1. rhombohedral NaYTl2Cl6 [R-3, no. 148], (10-10) facet, film thickness 8.7 Å: rVV10 electron affinity χ 2.96 eV
2. titanium trisulfide, atomically thin sheet: SCAN electron affinity χ 5.03 eV
3. orthorhombic Ge2SeTe [Pmc21, no. 26], atomically thin sheet, 1-layer-thick film: r²SCAN+rVV10 (remark: doubtful) electron affinity χ 3.34 eV
4. tetragonal aluminum monoxycarbide [I-42d, no. 122], (110) facet, film thickness 4.7 Å: DFT (r2SCAN) electron affinity χ 4.15 eV
5. monoclinic InSbS2Se [P21/m, no. 11], atomically thin sheet, 1-layer-thick film: r²SCAN+D3(BJ)-ATM electron affinity χ 4.21 eV
6. rhombohedral Rb3Na2AuSb2 [R-3m, no. 166], (11-20) facet, film thickness 11.5 Å: MS-PBEl electron affinity χ 1.79 eV
7. Na3LaCl6 [R-3], (10-10) surface, 8.1 Å film: HSE12s electron affinity χ 2.05 eV
8. trigonal Y2SSeH2 [P-3m1, no. 164], (11-20) facet, film thickness 9.4 Å: SG4 electron affinity χ 2.83 eV
9. tetragonal CdHg2Zn2Se5 [I-4m2, no. 119], (100) facet, film thickness 4.2 Å: hybrid DFT (HSE06) electron affinity χ 3.63 eV
10. tetragonal CuAsO4 [I41md, no. 109], (110) facet, film thickness 9.0 Å: rSCAN electron affinity χ 7.69 eV
11. Pb2SnS2Te [P-3m1], (10-10) surface, 14.8 Å film: DFT (r2SCAN) electron affinity χ 3.99 eV
12. Al2BAs3 [I-4m2], (100) surface, 9.4 Å film: DFT (r2SCAN) electron affinity χ 4.74 eV
13. trigonal Cs2SrMnBr6 [P-3m1, no. 164], (10-10) facet, film thickness 6.7 Å: DFT (PBEsol) electron affinity χ 2.85 eV
14. tetragonal KGaPo2 [I4/mcm, no. 140], (101) facet, film thickness 11.0 Å: WC electron affinity χ 3.33 eV
15. rhombohedral Cd5S3Te2 [R3m, no. 160], (11-20) facet, film thickness 8.6 Å: DFT (r2SCAN) electron affinity χ 4.02 eV
16. chromium(III) oxychloride, atomically thin sheet: DFT (r2SCAN) electron affinity χ 4.97 eV
17. monoclinic Ti2Te3 [C2/m, no. 12], (001) facet, film thickness 17.3 Å: DFT (r2SCAN) electron affinity χ 4.40 eV
18. rhombohedral indium(III) telluride [R-3c, no. 167], (0001) facet, film thickness 10.0 Å: HSE03 (remark: doubtful: this k-mesh is coarse for a metal) electron affinity χ 5.26 eV
19. YScInN3 [P4/nmm], (100) surface, 9.9 Å film: MS0 electron affinity χ 2.96 eV
20. trigonal Mn2CoO6 [P-31m, no. 162], atomically thin sheet, 2 layers thick: r²SCAN+D3(BJ) electron affinity χ 7.65 eV
21. In4P3As [R3m], (11-20) surface, 10.5 Å film: r²SCAN+D4 electron affinity χ 3.99 eV
22. tetragonal sodium zinc arsenate [I-4, no. 82], (100) facet, film thickness 12.8 Å: DFT (r2SCAN) electron affinity χ 4.04 eV
23. orthorhombic BaMg2O3 [Immm, no. 71], (100) facet, film thickness 3.5 Å: HISS electron affinity χ 1.42 eV
24. rhombohedral CuPtF6 [R-3, no. 148], (10-10) facet, film thickness 5.8 Å: DFT-LDA electron affinity χ 8.73 eV